Simulation summary

DFT (PBEsol) predicts that neutral Te on the In site (Te$_{\mathrm{In}}$) in a sheet of GeIn$_2$Te$_4$ (28-atom cell) has a mean density of states in a window of roughly ±0.4 eV centred on E$_F$ of 0.277 states/eV per atom.